{"compound": "TaCu2AgTe2S2", "space_group": "P222, #16", "method": "r²SCAN", "net magnetic moment [μB per atom]": 0.0}
{"compound": "MgMn3Mo4O16", "space_group": "C2/m", "method": "r²SCAN+U", "net magnetic moment [μB per atom]": 0.0}